First-principles data

PBEsol predicts that trigonal Al₂O₃(0001) (No. 152) (thickness t = 5.5 Å) has a γ_surf of 1.47 J m⁻². In experiments on Al2O3 (phase not stated), the mean surface energy is 0.905 J/m² (face).
PET-MAD-S 1.6 (machine-learned potential) predicts that trigonal Be₂GaTi₃(101̄0) (No. 164) (thickness t = 14.6 Å) has a γ_surf of 2.16 J m⁻².